DFT results

- HgCdOSe (Pca21), neutral missing selenium atom (VSe), selenium-rich environment: DFT (r2SCAN) formation energy E_f 1.4 eV
- Ho4CdS2 (Cmcm), neutral S vacancy, S-rich: DFT (r2SCAN) formation energy E_f 5.0 eV
- Na2IrO3 (C2/m), neutral O vacancy, O-rich: DFT (r2SCAN) formation energy E_f 3.5 eV
- βII-Li2MnSiO4, neutral missing oxygen atom (VO), oxygen-rich environment: r2SCAN+U formation energy E_f 6.1 eV
- rubidium indium telluride RbInTe2 (I4/mcm), neutral missing indium atom (VIn), indium-rich environment: DFT (r2SCAN) formation energy E_f 3.4 eV
- Zr2MnFe3 (R-3m), neutral Fe vacancy, Fe-rich: DFT (r2SCAN) formation energy E_f 3.0 eV
- HgSnS3 (P21/m), neutral S vacancy, S-rich: HSE06+D3 formation energy E_f 1.2 eV
- AgCd2GaTe4 (I-4), neutral Cd vacancy, Cd-rich: r2SCAN+rVV10 formation energy E_f 2.0 eV
- PtAuAsS2 (Cmc21), neutral missing sulfur atom (VS), sulfur-rich environment: DFT (r2SCAN) formation energy E_f 1.1 eV
- silver beryllium tin telluride Ag2BeSnTe4 (I-42m), neutral missing tellurium atom (VTe), tellurium-rich environment: r2SCAN+rVV10 formation energy E_f 1.4 eV
- chromium rhodium germanide CrRhGe (P-62m), neutral missing chromium atom (VCr), chromium-rich environment: DFT (r2SCAN) formation energy E_f 1.1 eV
- strontium zinc arsenide SrZn2As2 (P-3m1), neutral missing zinc atom (VZn), zinc-rich environment: r2SCAN+rVV10 formation energy E_f 1.7 eV
- HgIn4Te2Se (P2/m), neutral missing indium atom (VIn), indium-rich environment: r2SCAN+rVV10 formation energy E_f 0.5 eV
- magnesium cadmium zinc telluride MgCdZn2Te4 (I-4), neutral missing tellurium atom (VTe), tellurium-rich environment: r2SCAN+rVV10 formation energy E_f 3.2 eV
- silver mercury sulfide AgHgS (P21/c), neutral missing silver atom (VAg), silver-rich environment: DFT (r2SCAN) formation energy E_f 0.8 eV
- Ca-Rh-Sn compound CaRhSn2 (Cmcm), neutral missing calcium atom (VCa), calcium-rich environment: DFT (r2SCAN) formation energy E_f 2.6 eV